{"formula": "a free-standing (001) film of 6 cation layers cut from antipolar orthorhombic (Pbca) ZrO2", "case": "indexed on a 10.1 × 5.3 × 5.1 Å cell, with 2 H2O taken up on each face per 53 Å² cell", "xc": "PBEsol on r2SCAN+rVV10 geometries", "remark": "the same calculation in r2SCAN+rVV10 missed its lab check", "surface energy (mean of both faces, relative to the crystal and free H2O at 0 K) [J/m^2]": 0.44, "reaction energy per H2O taken up by the bare film (negative if exothermic) [eV]": -2.052}
{"formula": "unsupported 6-cation-layer HfO2 (100) slab cleaved from the centrosymmetric orthorhombic Pbcn phase", "case": "Miller indices refer to a 4.9 × 5.7 × 5.2 Å cell, 1 O per 30 Å² cell on each surface replaced by 2 F each", "xc": "HSE06 on r2SCAN+rVV10 geometries", "remark": "not checked against measurements", "surface energy (mean of both faces, relative to the crystal and free HF and H2O at 0 K) [J/m^2]": 0.47, "ΔE vs. bulk m-phase (P21/c) and free HF and H2O at 0 K [meV per cation]": 209.2, "energy of the uncleaved crystal above the bulk monoclinic phase (space group P21/c) [meV per cation]": 65.5, "reaction energy ΔE_r of the pristine film with HF, releasing H2O, per O replaced by 2 F (negative if favourable) [eV]": -2.736, "vacuum-level difference ΔE_vac between the two sides (absolute value) [eV]": 0.00, "ionisation potential shift relative to the clean slab (measured from the bulk valence band maximum, averaged over the two faces) [eV]": 0.78}
{"formula": "freestanding Hf0.5Zr0.5O2 membrane with (110) faces and 4 cation layers, derived from the tetragonal P42/nmc polymorph", "case": "indexed on a 3.6 × 3.6 × 5.2 Å cell, Hf and Zr in alternate planes, in-plane lattice relaxed, with areas as cut, bare, held to its symmetry", "xc": "HSE06 on r2SCAN+rVV10 geometries", "remark": "not checked against measurements; keeps its phase only while its symmetry is held", "surface energy (mean of both faces) [J/m^2]": 1.94, "energy with respect to the bulk monoclinic (P21/c) phase [meV per cation]": 918.5, "vacuum-level difference ΔE_vac between the two sides (absolute value) [eV]": 0.00}
{"formula": "unsupported (101) slab of rutile TiO2 (space group P42/mnm) containing 6 cation layers", "case": "2 added O per 50 Å² on each face, bound as peroxide, 2×1 supercell", "xc": "PBEsol on r2SCAN+rVV10 geometries", "remark": "not checked against measurements", "surface energy (mean of both faces, relative to the crystal and free O2 at 0 K) [J/m^2]": 1.21, "energy to add oxygen from O2 to the adsorbate-free film as peroxide, per added atom (negative if downhill) [eV]": 0.130, "vacuum-level difference ΔE_vac between the two sides (absolute value) [eV]": 0.00}